Computed values

compound	symmetry	method	calculated energy gap [eV]
rhombohedral Na4BaBi2	R-3m	PBEsol+D3(BJ)	0.28